First-principles data

Compound  Case  Theory  Remark  Sn 3d5/2 BE (vs. E_vac of the adsorbate-free surface, one-point calibration to experiment) [eV]
(101) surface of α-cristobalite SiO2 with a single-silanol density of 4.9 nm⁻²  Sn atom (in C5H15N2O3Sn; bonded to O and 2 N, and to O of the surface) of the adsorbed product of the step O-SnMe(NMe2)2* + O3 → O-Sn(NMe2)2(OOOMe)* (earlier: SnMe(NMe2)3 binds at O-H and loses NMe2 as HNMe2), adsorption density 0.61 nm⁻²  r2SCAN ΔSCF on r2SCAN+rVV10 geometries  its lab check passed, but had no case like this; its calibration, in a metal, may not carry over; the product may have lower forms  493.02